monoclinic HfO2 (P21/c), interstitial Ni, net spin 0 μB at charge +2 and 1 μB at charge +1; r2SCAN (remark: from an extrapolated curve; such barriers missed their lab check, and real ones can be far lower); classical capture barrier from the configuration-coordinate curves (electron capture at charge +2) 0.42 eV
wurtzite GaN (P63mc), P on N's site next to interstitial F, net spin 1 μB at charge 0 and 0 μB at charge -1; DD-r2SCAN (remark: one charge is never the lowest (negative U); from an extrapolated curve; such barriers missed their lab check, and real ones can be far lower); classical capture barrier from the configuration-coordinate curves (hole capture at charge -1) 0.26 eV
silicon-I, N interstitial defect next to substitutional As, total magnetic moment 0 μB for q = +2 and 1 μB for q = +1; r2SCAN (remark: one charge is never the lowest (negative U); the pair isn't bound at some charges; one charge would lose its carrier to a band; such barriers missed their lab check, and real ones can be far lower); classical capture barrier from the configuration-coordinate curves (hole capture at charge +1) 0.04 eV; Marcus capture barrier (hole capture at charge +1) 0.04 eV
ordered Hf0.5Zr0.5O2 (Pc), Al-on-Zr substitution, total magnetic moment 1 μB for q = 0 and 0 μB for q = -1; r2SCAN (remark: the same atoms are lower as another defect; the host also self-traps holes; from an extrapolated curve; such barriers missed their lab check, and real ones can be far lower); classical capture barrier from the configuration-coordinate curves (hole capture at charge -1) 0.11 eV; Marcus capture barrier (hole capture at charge -1) 0.14 eV